{"compound": "2H-WSe₂", "space_group": "No. 194", "method": "r2SCAN+rVV10", "bulk modulus K [GPa]": 52, "experiment": "bulk modulus = 72 GPa"}
{"compound": "Y2O2Se", "space_group": "P-3m1", "system": "(01-11) surface", "method": "r2SCAN+rVV10", "semilocal EA [eV]": 2.60, "ionisation potential from a semi-local functional [eV]": 5.14}
{"compound": "ThAg2Cd", "space_group": "Fm-3m", "system": "(110) surface", "method": "r2SCAN", "E_surf [J/m²]": 1.17}
{"compound": "Ag6SiO4(SO4)", "space_group": "I41/amd", "system": "neutral O vacancy", "method": "r2SCAN", "total magnetic moment change ΔM upon vacancy formation [μ_B]": 0.00}